Computed values

At the PBEsol on r²SCAN geometries level, diffusion of interstitial Li in N3 Ta4 (I4/mmm) (vacancy-ordered rock-salt structure) (remark: not checked against measurements) shows a barrier to migration parallel to the (001) plane of 1.88 eV, a migration barrier in all three dimensions of 2.69 eV and a highest saddle-point energy along the Li diffusion path relative to bulk Li of 5.58 eV.